Calculated properties

Si dangling bond (backed by one Ge, one O and one Si) with added F near the interface of SiO2 on Si0.5Ge0.5(001) strained to Si, depth in Si0.5Ge0.5 = 0.7 Å, relative to interface 2; HSE (remark: one site in one model); net spin moment (charge state 0): 0.00 μB; length of the F atom's shortest bond, to Si (charge state 0): 1.594 Å; intrinsic atomic orbital (IAO) charge of the F atom (charge state 0): -0.54 e
a-In–Ga–Zn–O with cation ratio In:Ga:Zn = 1:1:4, Zn atom (bonded to 4 O at 1.89 to 2.07 Å), pristine, quenched model 6; LAK on r2SCAN geometries (remark: such values missed their lab check; a learned potential made the glass; the sign means little, as η is near 1); quadrupole coupling C_Q of ⁶⁷Zn: 22.8 MHz
wurtzite ZnO, Cu–Li defect pair (Cu_{Zn}–Li_{i}), charge 0, atom: Zn with 4 O at 1.93 to 2.06 Å and 1 Cu at 2.42 Å, 2.4 Å from the defect; PBEsol ΔSCF on r2SCAN geometries (remark: such values missed their lab check, which had only other elements); core-level Zn 2p binding-energy shift (relative to the perfect crystal): 0.16 eV
gaseous HfCp2H2, name: bis(cyclopentadienyl)dihydridohafnium; binary-encounter-Bethe (BEB) theory on G0W0 levels//ωB97X-D3(BJ) (remark: not checked against measurements); peak total electron-impact ionization cross section: 29.8 Å²; electron energy at the peak of the ionization cross section: 69 eV
cubic GaAs, Cu–Si defect pair (Cu_{Ga}–Si_{Ga}), charge -1, atom: Cu with 4 As at 2.35 to 2.37 Å, part of the defect; r²SCAN; Bader charge of Cu (ground state): 0.19 e
amorphous SiO2 surface with 4.1 OH groups per nm², band of the bend of OH bonded to Si (mixed with the bend of OH bonded to Ru and Si; the lower in wavenumber of 2 such; one mode per cell) at the reacting site before the step O-H* + O-Ru(EtCp)* → (O)2Ru* + EtCpH (earlier: Ru(EtCp)(dmpd) binds at O-H and loses dmpd as Hdmpd; dmpd = 2,4-dimethylpentadienyl), cell area 1.5 nm²; rev-vdW-DF2 (remark: not checked against measurements; one small patch, and a learned potential made the glass); infrared intensity (per cell, field normal to the surface): 8.7 km/mol
ferroelectric o-phase (Pca21) HfO2 (001) layer between two grounded Ti-terminated TiB2 (0001) contacts, film: 8 cation layers, single domain, electrodes: AlB2-type TiB2 strained to film, interfaces: abrupt, polarization reference: cubic fluorite; r2SCAN+rVV10 (remark: not checked against measurements); out-of-plane zero-field polarization of the structure in the film's middle (counted from cubic fluorite): 51.0 μC/cm²; electric displacement field in the film's middle: 49.9 μC/cm²; out-of-plane strain in the film's middle (relative to the bulk at the same in-plane lattice): 0.1 %; mean out-of-plane polar cation-anion offset in the bulk: 0.29 Å
gaseous V(OH), name: hydroxovanadium; binary-encounter-Bethe (BEB) theory on G0W0 levels//ωB97X-D3(BJ) (remark: not checked against measurements); total electron-impact ionization cross section at 8 eV: 0.198 Å²; total electron-impact ionization cross section at 10 eV: 0.788 Å²; total electron-impact ionization cross section at 12 eV: 1.41 Å²; total electron-impact ionization cross section at 15 eV: 2.44 Å²; total electron-impact ionization cross section at 20 eV: 3.86 Å²; total electron-impact ionization cross section at 30 eV: 5.54 Å²
layer of (100)-oriented o-Hf0.5Zr0.5O2 with an amorphous Al2O3 underlayer, O atom (bonded to 3 Al at 1.81 to 1.83 Å; 2.6 Å from the defect's centre; 2.3 Å into the amorphous Al2O3 from the interface) at an O vacancy (charge +2; at the interface) in a stack; HSE (remark: one small model of the interface; the alloy is an ordered stand-in); intrinsic-atomic-orbital (IAO) charge of O (ground state): -0.88 e
[Ce(CO3)(H2O)7]⁺ cation in water, capped square antiprismatic, doublet, ligand bound by 2 O; ligand, in any protonation state: carbonate; ωB97M-V/SMD//B3LYP-D4 with 12 explicit outer waters; total intrinsic atomic orbital charge on the outer waters: 0.19 e
amorphous In-Ga-Zn oxide (In:Ga:Zn = 1:3:6), Ga atom (bonded to 4 O; 3.30 Å from the defect) at interstitial H (charge -1; as a hydroxyl; nearest metals Ga at 2.5 Å, Zn at 2.7 Å, Ga at 2.8 Å, Zn at 2.9 Å and In at 2.9 Å); HSE06 on r2SCAN geometries (remark: such values missed their lab check; a learned potential made the glass; metals trap two of the electrons, and in HSE06 such forms are almost never as stable as charge +1; includes a lasting rearrangement of the glass); quadrupole coupling C_Q of ⁷¹Ga: -16.5 MHz
indium gallium oxide (amorphous, 1 In per 2 Ga), In atom (bonded to 6 O at 2.05 to 2.51 Å), pristine, quenched model 3; LAK on r2SCAN geometries (remark: such values missed their lab check, which had only other elements; a learned potential made the glass); quadrupole coupling C_Q of ¹¹⁵In: 341 MHz
monoclinic HfO2 (P21/c), Zr on Hf's site next to interstitial N, charge 0, spin 1/2, about C1 symmetry, nucleus: O with 3 Hf at 2.15 to 2.24 Å and 1 Zr at 2.27 Å, 2.76 Å from the atom with the most spin; HSE (remark: this charge is never the stable one); isotropic ¹⁷O hyperfine coupling a: -14.4 MHz; axial ¹⁷O hyperfine coupling b (A∥ = a + 2b): -4.94 MHz; quadrupole coupling eQVzz/h of ¹⁷O: -0.68 MHz; field-gradient asymmetry η: 0.42; net spin on the atom (in its Voronoi cell): 0.030 electrons; net s spin on the atom (in its PAW sphere): 0.002 electrons
clean (100) surface of TiN, N atom (in H3N2; bonded to H and N, and to Ti of the surface) of the adsorbed product of the step N2H4 → NHNH2* + H* (N2H4 dissociates at a bond to H), coverage = 0.86/nm2; PBEsol ΔSCF on r2SCAN+rVV10 geometries (remark: its lab check passed, but had no case like this; the program warned about the relaxation's electronic state; the product may have lower forms); core-level N 1s binding energy (from the Fermi level, calibrated to one measured line): 398.26 eV; core-level N 1s binding-energy shift (relative to the substrate's own line): 0.82 eV
NiSi2 (Fm-3m), Mo on Ni's site; RPBE on r2SCAN geometries (remark: not checked against measurements); solution energy (against bulk Mo and bulk Ni): 1.60 eV
breaking of the P-O bond of PH(O)(OCH2CH3)-OCH2CH3 by acid hydrolysis with H3O⁺ as the aqueous etchant, 1 M etchant, 3 more waters treated explicitly, associative channel; PBE0-D3(BJ)/SMD//B3LYP-D4 (remark: this method missed its lab check; the change with temperature is unreliable; probably too high, as the hydronium must stay beside the bond); log10 of the Eyring rate per bond in s⁻¹ (80 °C, 1 mol/L of etchant): -6.5
hydroxylated bixbyite Y2O3(111), with 3.1 bridging OH per nm², etch step *Y + *OH + HF(g) + H2O(g) → *Y-F + H2O(g) + H2O(g) (HF turning OH into H2O, with H2O as the proton's relay), 1.94 nm² surface cell; RPBE//r2SCAN+rVV10 (remark: not checked against measurements); co-adsorption energy of both molecules before reaction (negative if bound): -0.80 eV; reaction energy (from the separated reactants to the separated products): -0.69 eV; reaction energy (from the separated reactants to the adsorbed products, before desorption): -1.62 eV; desorption energy of both gaseous products: 0.93 eV
indium gallium oxide (amorphous, 1 In per 5 Ga), O atom (bonded to 2 In and 1 Ga; 3.09 Å from the defect) at interstitial H (charge -1; as a hydroxyl; nearest metals Ga at 2.5 Å, In at 2.7 Å, Ga at 2.7 Å, Ga at 2.9 Å and Ga at 2.9 Å); HSE06 on r2SCAN geometries (remark: such values missed their lab check; a learned potential made the glass; metals trap two of the electrons, and in HSE06 such forms are almost never as stable as charge +1); quadrupole coupling C_Q of ¹⁷O: 6.14 MHz
reactant complex of the gas-phase protolysis Pt(MeCp)(CH3)2(OH) + H2O → Pt(MeCp)(CH3)(OH)2 + CH4, 2S+1 = 1; ωB97M-V//ωB97X-D3(BJ) (remark: not checked against measurements); enthalpy at 298 K relative to the separated reactants: -41.9 kJ/mol
bixbyite-structure In2O3(111) surface hydroxylated with 3.4 bridge-bonded OH per nm², reaction OH* + MeOH → OMe* + H2O (surface group's replacement), 1.78 nm² surface cell; r2SCAN+rVV10 (remark: not checked against measurements); adsorption energy before reaction (negative if bound): -1.21 eV; reaction energy (from the separated reactants to the separated products): -0.05 eV; reaction energy (from the separated reactants to the adsorbed products, before desorption): -0.87 eV; desorption energy of the gaseous product: 0.82 eV
InMe3 adsorbed on Ge(111), with one H on each top Ge atom, 0.80 intact molecules per nm²; RPBE-D3//r2SCAN+rVV10 (remark: not checked against measurements; at best metastable, as a reacted form is lower in r2SCAN+rVV10); adsorption energy (negative if bound): -0.41 eV
gallium zinc oxide (amorphous, 1 Ga per 5 Zn), O atom (bonded to 1 Ga and 2 Zn; 2.68 Å from the defect) at interstitial H (charge -1; as H on metal; nearest metals Zn at 1.6 Å, Ga at 2.6 Å, Zn at 2.7 Å, Zn at 3.0 Å and Ga at 3.0 Å); r²SCAN (remark: such values missed their lab check; a learned potential made the glass; usually not the lowest form at this charge; includes a lasting rearrangement of the glass); quadrupole coupling C_Q of ¹⁷O: 5.09 MHz; field-gradient asymmetry η: 0.55
vacant O site near the boundary between HfO2 and GaN(0001), 4.7 Å into amorphous HfO2 from interface 2 (N face, (000-1), of GaN), site bonded to 3 Hf; HISS (remark: one site in one model; a metastable level in HSE06; the same calculation in HSE06 missed its lab check); transition level above valence band of GaN (+1/0): 3.69 eV
Ta (Im-3m), gallium atoms randomly occupying tantalum lattice sites, 3.0 for every 100 atomic sites of the perfect crystal; r2SCAN on PBEsol geometries; rough share of the projected density of states at the Fermi level (on Ta): 100 %; rough share of the projected density of states at the Fermi level (on Ga): 0.0 %
(-111) face of bare monoclinic ZrO2, ordered monolayer of the carboxylic acid C7HF5O2 (R-COOH → RCOO* + H*, R = pentafluorophenyl, H* on a surface anion), coverage 2.25 molecules nm⁻², 1 per surface cell; rev-vdW-DF2 (remark: this kind of calculation missed its lab check; such changes were mostly too negative); change in work function on coating (the step in the vacuum level, with no band bending): -0.38 eV
entrance-channel complex of the gas-phase MoH(O)2Br + AlH3 → MoH2(O)2 + AlH2Br exchange reaction, 2S+1 = 1; ωB97X-D3(BJ); Mo-Br distance (bond that the reaction breaks): 2.38 Å; Mo-Br Mayer bond order (bond that the reaction breaks): 1.11; Al-H distance (bond that the reaction breaks): 1.72 Å; Al-H Mayer bond order (bond that the reaction breaks): 0.50; Mo-H distance (bond that the reaction forms): 2.01 Å; Mo-H Mayer bond order (bond that the reaction forms): 0.42
unsaturated bond on a Si atom bonded to three other Si atoms, close to the interface of HfO2 on Si(001), 0.7 Å into the Si from interface 2, the lower (001) face of Si against HfO2, total charge 0, reaction: among the atoms of Si-H + HCl, a step that breaks Si-H, O-H and Hf-Cl and forms Si-Cl, Hf-Cl, Hf-H and H-H; RPBE (remark: one path at one site in one model; not checked against measurements); reaction energy (final less initial state): -0.17 eV
Si–C bond cleavage by aqueous HF2⁻ in the low-k organosilicate cluster model Si(CH3)(OH)2-CH3, 1 M etchant, 3 more waters treated explicitly, associative channel; LC-ωPBE-D3(BJ)/SMD//B3LYP-D4 (remark: this method missed its lab check; the change with temperature is unreliable); log10 of the Eyring rate per bond in s⁻¹ (80 °C, 1 mol/L of etchant): -13.3
one H2O molecule on free-standing monolayer h-BN with a triangular 16-atom hole (ten B and six N) whose 12 rim atoms are replaced by O, in the vdW physisorption well on the side called upper, the two sides of the relaxed defect not being equivalent; HSE06-D3(BJ) on r2SCAN+rVV10 geometries; calculated gap between the filled and empty levels at Γ (in a periodic sheet of 112 atoms): 6.07 eV
substitutional As on an Si site at the coincidence interface between tetragonal MoSi2(110) and Ru(0001), one solute atom per 1.24 nm², with Ru strained 1.6% and 1.3% to fit a 7:19 surface-cell match at 4.2° rotation; r²SCAN (remark: not checked against measurements; an idealized interface, with no sites tried inside the Ru; the conductor would break within itself first); free-surface segregation energy from a substitutional site in bulk MoSi2 (negative if bound) (solute on the MoSi2 fracture surface): -0.87 eV
amorphous Al2O3 on an amorphous In3GaZn2O8 substrate, O vacancy with added H and F (charge +2; 1.5 Å into the amorphous Al2O3 from the interface; nearest its centre are F at 1.2 Å, Al at 1.4 Å and O at 1.7 Å) in a stack; PBEsol on HSE06 geometries (remark: atoms' shifts narrowly missed their lab check; one small model of the interface; includes a wider rearrangement of the stack); initial-state O 1s binding-energy shift caused by the defect (one atom 4.9 Å from the defect's centre): 0.40 eV
Σ3 (111)[1-10] symmetric tilt grain boundary of CsCl-structured RuAl with substitutional W on Al sites, 1.62 solute atoms/nm²; RPBE (remark: not checked against measurements; the solute's site lies off the boundary plane); segregation energy from the same sort of site in bulk RuAl (negative if bound) (most stable site): 0.60 eV